DFT results

Calculations on Ba2(BO3)Br in P-3m1 with derived from the RPA on the volume (on PBEsol's orbitals) yield a density calculated in the random-phase approximation of 4.74 g/cm³.

Calculations on Cd1 F6 Hg1 Sr1 in P-6 with derived from the RPA on the volume (on PBEsol's orbitals) yield a density calculated in the random-phase approximation of 7.35 g/cm³.

Calculations on Cs3 F7 Zn2 in I4/mmm with derived from the RPA on the volume (on PBEsol's orbitals) yield a density calculated in the random-phase approximation of 5.25 g/cm³.

With derived from the RPA on the volume (on PBEsol's orbitals), we obtain for Ba4 O8 Sn1 Ti1 in Cmmm a density calculated in the random-phase approximation of 6.33 g/cm³.